Computed values

Calculations on orthorhombic InMg$_{2}$Rh$_{2}$ [Immm] with r²SCAN yield a reflectivity at 450 nm of 49 %, a reflectivity at 550 nm of 56 %, a reflectivity at 633 nm of 57 % and a reflectivity at 650 nm of 57 %.